First-principles data

- NiZrHf (#46): r2SCAN NN Ni–Ni separation 2.62 Å, shortest Hf–Ni bond length 2.72 Å, shortest Zr–Ni bond length 2.74 Å
- Zr3MgAs4 (#65): r2SCAN average Mg Bader charge 1.68 e, average Zr Bader charge 1.74 e, average As Bader charge -1.72 e
- AcPbKO3 (#11): r2SCAN + spin-orbit coupling valence-band spin-splitting energy 0.00 meV, valence-band spin-splitting strength αv 0.00 eV Å, SOC-induced conduction-band spin splitting 0.00 meV, spin-splitting strength α in the conduction band 0.00 eV Å
- Al2Mg2Po5 (#164): r2SCAN+rVV10 average Mg Bader charge 1.60 e, average Al Bader charge 1.72 e, average Po Bader charge -1.33 e
- CuMnO3 (P-1): r2SCAN+U shortest Mn–O bond length 1.87 Å, shortest Cu–O bond length 1.90 Å
- Sn3(P2O7)2 (P21/c): r2SCAN shifted to the HSE06 gap refractive index at 589 nm at 22° to the c axis 1.76, index of refraction for b-polarized light (589 nm) 1.76, n (λ = 589 nm, E at 39° to a) 1.77
- CuInSn (F-43m): r2SCAN imaginary part of the dielectric constant due to interband transitions at 3 eV 7.9, imaginary part of the dielectric constant due to interband transitions at 5 eV 4.9
- La5O10Te2Cl3 (#12): r2SCAN electron density-of-states effective mass 3.4 m_e, effective density of states at the conduction band edge at 300 K 1.6e+20 cm⁻³, ΔE to next CB 0.44 eV, hole effective mass 3.3 m_e, hole DOS effective mass 5.5 m_e, valence-band effective DOS at 300 K 3.2e+20 cm⁻³